At the DFT (r2SCAN) level, a Hf_Ti center (next to 1 Ru) in monoclinic Ti₄TaRu [C2/m] (1/24 substitution) shows a mean density of states in a window of roughly ±0.4 eV centred on E_F of 1.067 states/eV per atom.
At the DFT (PBEsol) level, Rb substituting for K (14-fold site) in K3Sb2 [C2/c] (1 in 18) shows a mean density of states in a window of roughly ±0.4 eV centred on E_F of 0.680 states/eV per atom.
At the TM level, tetragonal Sr₂LiPd₄Sb₃ [P4̄m2] shows a mean density of states in a window of roughly ±0.4 eV centred on E_F of 0.451 states/eV per atom.
At the DFT (PBEsol) level, tetragonal Mg₂Sc₂Ir₄B [I4/mmm] shows a mean density of states in a window of roughly ±0.4 eV centred on E_F of 0.298 states/eV per atom.